DFT results

[r2SCAN meta-GGA] GdNi2B2C (space group I4/mmm): E(lowest collinear) − E(noncollinear) = 0.0 meV per magnetic atom, energy gain of noncollinear order at fixed geometry = 0.0 meV per magnetic atom, E(lowest coplanar or collinear) − E(noncoplanar) = 0.0 meV per magnetic atom, stabilization energy of the most stable spin configuration found, collinear or not, relative to the trial's own configuration = 0.0 meV per magnetic atom, m_net per magnetic atom (spins free to rotate) = 7.28 μB, magnetisation with non-collinear order allowed = 1.30 T